Computed values

compound & symmetry & case & theory & remark & result \\
\hline
GaN & No. 186 & O_N at an a-type edge threading dislocation, Burgers vector 1/3⟨11-20⟩, line along [0001], glide plane (1-100), core structure: 5/7 ring, one defect per 10.4 Å of line & HSE06 on r2SCAN geometries & the same calculation in r2SCAN missed its lab check in Si & E$_{b}$ to the dislocation (E$_{b}$ > 0 attractive), E$_{F}$ − E$_{VBM}$ = 1.6 eV 0.95 eV; E$_{b}$ to the dislocation (E$_{b}$ > 0 attractive), E$_{F}$ − E$_{VBM}$ = 2.8 eV 2.77 eV \\
Si & Fd-3m & As on Si's site at the Frank partial of interstitial type, Burgers vector 1/3⟨111⟩, line along ⟨110⟩, fault plane (111), core structure: 5/7 ring, with every atom fourfold, one defect per 15.4 Å of line & HSE06 on r2SCAN geometries & the same calculation in r2SCAN missed its lab check & E$_{b}$ to the dislocation (E$_{b}$ > 0 attractive), E$_{F}$ − E$_{VBM}$ = 0.19 eV 0.33 eV; E$_{b}$ to the dislocation (E$_{b}$ > 0 attractive), E$_{F}$ − E$_{VBM}$ = 0.8 eV 0.33 eV \\
Fe & No. 229 & substitutional Mn (Fe site) at the 1/2⟨111⟩ dislocation of screw character, Burgers vector 1/2⟨111⟩, line along ⟨111⟩, one defect per 7.4 Å of line & RPBE & the same calculation in r2SCAN missed its lab check; the guest's moment changes sign between sites or methods; functionals differ widely in iron & binding energy to the dislocation (positive = attractive) 0.15 eV \\
SiC & No. 186 & gallium replacing silicon at the carbon-core 30° Shockley partial basal dislocation, 4H polytype, Burgers vector 1/3⟨1-100⟩, line along ⟨11-20⟩, glide plane (0001), core structure: glide set, with its core atoms paired along the line, one defect per 12.3 Å of line & DFT (r2SCAN) & this method missed its lab check in Si & defect–dislocation binding energy for q = -1, positive for attraction 0.41 eV; defect–dislocation binding energy for q = 0, positive for attraction 0.85 eV \\